Task: estimate the HSE06+D3(BJ) result for Hf2STe3 (Pm).
Answer: mean density of states in a window of roughly ±0.4 eV centred on E_F 0.118 states/eV per atom

Q: What does HSE06 give for a neutral Ga vacancy (Vac(Ga)) in VCuGa₂ (No. 123) (supercell of 32 atoms)?
A: The mean density of states in a window of roughly ±0.4 eV centred on E_F is 0.301 states/eV per atom.

Q: What does LAK give for a Be-on-Sn substitution (Be(Sn)) in Ta₃Sn (No. 223) (25% Be-doped) (remark: doubtful: the average over energy may be far from the value at the Fermi level itself, and can even change the other way)?
A: The mean density of states in a window of roughly ±0.4 eV centred on E_F is 0.921 states/eV per atom.

Q: What does optB88-vdW give for Nb₂CSb (No. 166)?
A: The mean density of states in a window of roughly ±0.4 eV centred on E_F is 0.650 states/eV per atom.

Q: What does HSE06 give for a vanadium-on-Si substitution (10-fold site) in Nb₅Si₃ (No. 69) (1 out of 12)?
A: The mean density of states in a window of roughly ±0.4 eV centred on E_F is 0.346 states/eV per atom.

Task: estimate the PBEsol result for Zn substituting for Ga in ScCu9Ga2 (C2/m) (1 in 6).
Answer: mean density of states in a window of roughly ±0.4 eV centred on E_F 0.468 states/eV per atom

Task: estimate the PBEsol result for a neutral Si-on-Sn antisite in SnGeSi4 (P-3m1) (36-atom cell).
Answer: mean density of states in a window of roughly ±0.4 eV centred on E_F 0.125 states/eV per atom

Task: estimate the PBEsol result for Hf₄GaC₂Te (No. 38).
Answer: mean density of states in a window of roughly ±0.4 eV centred on E_F 0.273 states/eV per atom

Q: What does HSE06 give for a Zn-on-Ge substitution (Zn(Ge)) in Cu₂GeS₃ (No. 44) (1 out of 5)?
A: The mean density of states in a window of roughly ±0.4 eV centred on E_F is 0.184 states/eV per atom.

Q: What does HISS give for an In-on-Mo substitution (In(Mo)) in MoP₂ (No. 36) (12.5% In-doped)?
A: The mean density of states in a window of roughly ±0.4 eV centred on E_F is 0.141 states/eV per atom.

Q: What does LAK give for Ba₂Ta₁₅O₃₂ (No. 148)?
A: The mean density of states in a window of roughly ±0.4 eV centred on E_F is 0.182 states/eV per atom.

Task: estimate the HSE12s+SOC result for Ag substituting for Li in Li3LaNb4O12 (Im-3) (1 in 6).
Answer: mean density of states in a window of roughly ±0.4 eV centred on E_F 0.166 states/eV per atom